First-principles data

Compound & Space group & Case & Theory & Remark & Result \\
\hline
ferroelectric LiNbO3 & R3c & -3% biaxial strain in the (11-20) plane & PET-OMat-S (machine-learned potential) & - & total energy per atom referenced to zero strain 14.96 meV/atom; average in-plane stress (σ$_{xx}$ + σ$_{yy}$)/2 (tensile > 0) -7.503 GPa \\
WMo3 & P2/m & +2.4% uniaxial strain along [001], other dimensions held & DFT-PBEsol & doubtful & total energy per atom referenced to zero strain 12.32 meV/atom \\
monoclinic ordered Sc$_{0.5}$In$_{0.5}$N & #12 & biaxial ε$_{∥}$ = +2%, (001) plane & PET-MAD-S 1.6 (machine-learned potential) & - & total energy per atom referenced to zero strain 11.81 meV/atom; average in-plane stress (σ$_{xx}$ + σ$_{yy}$)/2 (tensile > 0) 7.779 GPa \\
monoclinic Bi$_{3}$SbTe$_{6}$ & #6 & +4.5% biaxial strain parallel to (001), zero out-of-plane strain & GFN1-xTB (tight binding) & - & total energy per atom referenced to zero strain 32.87 meV/atom; average in-plane stress (σ$_{xx}$ + σ$_{yy}$)/2 (tensile > 0) 3.393 GPa \\
zinc-blende BeS & - & uniaxial strain ε = -0.75% along [001] & DFT (LDA) & - & total energy per atom referenced to zero strain 0.370 meV/atom; uniaxial tensile stress (negative in compression) -0.950 GPa \\
orthorhombic HfNiSi$_{2}$ & #31 & biaxial ε$_{∥}$ = +1.5%, (001) plane & PET-OMat-S (machine-learned potential) & - & total energy per atom referenced to zero strain 4.673 meV/atom; average in-plane stress (σ$_{xx}$ + σ$_{yy}$)/2 (tensile > 0) 3.399 GPa \\
trigonal Zr$_{2}$GeSiO$_{8}$ & #143 & uniaxial strain ε = -0.75% along [11$\bar{2}$0] & CHGNet 0.3.0+D3(BJ) (machine-learned potential) & - & total energy per atom referenced to zero strain 0.142 meV/atom; uniaxial tensile stress (negative in compression) -0.242 GPa \\
Sn$_{3}$PbO$_{4}$ & - & 2D slab, in-plane uniaxial ε = +1.6%, ⊥ shortest lattice translation & DFT-PBEsol & - & total energy per atom referenced to zero strain 2.038 meV/atom; uniaxial membrane stress (negative in compression) 1.119 N/m \\
monoclinic ordered Hf$_{0.25}$Ti$_{0.75}$O$_{2}$ & #8 & -2.25% biaxial strain parallel to (001), zero out-of-plane strain & PET-OMAD-S (machine-learned potential) & - & total energy per atom referenced to zero strain 16.75 meV/atom; average in-plane stress (σ$_{xx}$ + σ$_{yy}$)/2 (tensile > 0) -8.860 GPa \\
tetragonal ordered Ge$_{0.5}$Si$_{2.5}$N$_{4}$ & #82 & uniaxial strain ε = -2% along [110] & DFT-PBEsol & - & total energy per atom referenced to zero strain 4.459 meV/atom; uniaxial tensile stress (negative in compression) -7.066 GPa \\
tetragonal LaYAl$_{2}$O$_{6}$ & #121 & uniaxial strain ε = +1.6% along [100] & DFT-PBEsol & - & total energy per atom referenced to zero strain 2.390 meV/atom; uniaxial tensile stress (negative in compression) 4.604 GPa \\
trigonal Ge$_{2}$SbAsTe$_{5}$ & #156 & biaxial ε$_{∥}$ = +1.5%, (0001) plane & rev-vdW-DF2 & - & total energy per atom referenced to zero strain 3.199 meV/atom; average in-plane stress (σ$_{xx}$ + σ$_{yy}$)/2 (tensile > 0) 1.169 GPa \\
monoclinic ordered Hg$_{0.25}$Zn$_{0.75}$S & #6 & +3% biaxial strain parallel to (010), zero out-of-plane strain & PET-OMAD-S (machine-learned potential) & - & total energy per atom referenced to zero strain 18.08 meV/atom; average in-plane stress (σ$_{xx}$ + σ$_{yy}$)/2 (tensile > 0) 4.396 GPa \\
hcp Ag & #194 & biaxial ε$_{∥}$ = -2%, (0001) plane & DFT-PBE & doubtful & total energy per atom referenced to zero strain 7.986 meV/atom \\
monoclinic ordered Ge$_{0.75}$Si$_{0.25}$O$_{2}$ & #3 & biaxial ε$_{∥}$ = -0.75%, (100) plane & DFT-PBEsol & - & total energy per atom referenced to zero strain 1.682 meV/atom; average in-plane stress (σ$_{xx}$ + σ$_{yy}$)/2 (tensile > 0) -3.718 GPa \\
orthorhombic Y$_{3}$Pt$_{2}$Ga$_{9}$ & #71 & +1% biaxial strain parallel to (100), zero out-of-plane strain & PET-MAD-S 1.6 (machine-learned potential) & - & total energy per atom referenced to zero strain 2.302 meV/atom; average in-plane stress (σ$_{xx}$ + σ$_{yy}$)/2 (tensile > 0) 1.959 GPa \\
orthorhombic Cs$_{2}$CoSe$_{2}$ & #72 & biaxial ε$_{∥}$ = +1.6%, (100) plane & DFT-HSE06 & not the ground state; doubtful: it includes the strain energy of another functional's geometry & total energy per atom referenced to zero strain -3.616 meV/atom \\
CuGaW2O8 & P2 & -1.2% uniaxial strain along [001] & DFT-PBEsol & - & total energy per atom referenced to zero strain 1.069 meV/atom; uniaxial tensile stress (negative in compression) -2.654 GPa \\
rhombohedral ScBi$_{2}$FeO$_{6}$ & #146 & biaxial ε$_{∥}$ = -1%, (0001) plane & PET-OMat-S (machine-learned potential) & - & total energy per atom referenced to zero strain 2.300 meV/atom; average in-plane stress (σ$_{xx}$ + σ$_{yy}$)/2 (tensile > 0) -2.805 GPa \\
orthorhombic AlTaO$_{4}$ & #65 & under +1.8% shear between [100] and [001] & DFT-PBE & - & total energy per atom referenced to zero strain 1.118 meV/atom; shearing stress (τ) 1.877 GPa \\
InTaAs2Cl2 & Pm & +1.6% biaxial strain in the (001) plane & PBE+D3(BJ) & - & total energy per atom referenced to zero strain 1.912 meV/atom; average in-plane stress (σ$_{xx}$ + σ$_{yy}$)/2 (tensile > 0) 0.793 GPa \\
antiperovskite La$_{3}$AlC & - & biaxial ε$_{∥}$ = +1.5%, (001) plane & PET-MAD-S 1.6 (machine-learned potential) & - & total energy per atom referenced to zero strain 5.370 meV/atom; average in-plane stress (σ$_{xx}$ + σ$_{yy}$)/2 (tensile > 0) 2.017 GPa \\
monoclinic MgLa$_{2}$TiO$_{6}$ & #14 & +3% biaxial strain parallel to (001), zero out-of-plane strain & PET-MAD-S 1.6 (machine-learned potential) & - & total energy per atom referenced to zero strain 21.89 meV/atom; average in-plane stress (σ$_{xx}$ + σ$_{yy}$)/2 (tensile > 0) 9.012 GPa \\
rhombohedral InCrO$_{3}$ & #161 & biaxial ε$_{∥}$ = -2%, (10$\bar{1}$0) plane & MACE-MPA-0 (machine-learned potential) & - & total energy per atom referenced to zero strain 7.883 meV/atom; average in-plane stress (σ$_{xx}$ + σ$_{yy}$)/2 (tensile > 0) -5.541 GPa \\